tetragonal Br1 H1 Sr1 (#129) by DFT-r2SCAN => optical dielectric constant calculated with r2SCAN 3.68
Cs2AgIrF6 (Fm-3m) by DFT-r2SCAN => optical dielectric constant calculated with r2SCAN 2.96